Task: estimate the DFT-PBEsol result for ScPd4AlGa2 (space group P4/mmm).
Answer: compression modulus 156 GPa

Task: estimate the PET-MAD-S 1.6 (machine-learned potential) result for Mg4CdS4Se (space group R3m, rhombohedral).
Answer: compression modulus 56 GPa

Q: What does DFT-PBEsol give for Al4Mn3Fe (space group P4/mmm, tetragonal) (remark: doubtful: it relaxed to a cell whose proportions differ from the given one's by over 8%)?
A: The compression modulus is 155 GPa.

Q: What does DFT-PBEsol give for ordered Mg0.2Zn0.8Te (space group I-4, tetragonal)?
A: The compression modulus is 47 GPa.

Q: What does MACE-MPA-0 (machine-learned potential) give for SnAg2Sb (space group R3m, rhombohedral)?
A: The compression modulus is 49 GPa.

Q: What does MACE-MPA-0 (machine-learned potential) give for YAsO3 (space group R3m, rhombohedral)?
A: The compression modulus is 71 GPa.

Q: What does DFT-r2SCAN give for BaAgP (space group P-6m2)?
A: The compression modulus is 56 GPa.

Q: What does HSE12s give for Sc2Y4ZnMgN2 (space group I4/mmm, tetragonal)?
A: The compression modulus is 88 GPa.

Q: What does DFT-PBEsol give for CaSnO3 (space group Cmcm)?
A: The compression modulus is 141 GPa.
Measurements on CaSnO3 (GdFeO3-type perovskite, Pnma) find a bulk modulus of 163 GPa (isothermal, from high-pressure compression).

Task: estimate the DFT-PBEsol result for ZnCsAs (space group P63/mmc, hexagonal).
Answer: compression modulus 34 GPa

Q: What does PET-OMAD-S (machine-learned potential) give for RbI (space group P63/mmc, hexagonal)?
A: The compression modulus is 11 GPa.
In the lab, RbI (Fm-3m) shows a bulk modulus of 10.6 GPa (300 K).

Task: estimate the PET-OMAD-S (machine-learned potential) result for Al3IrPtRh (space group P4mm, tetragonal).
Answer: compression modulus 199 GPa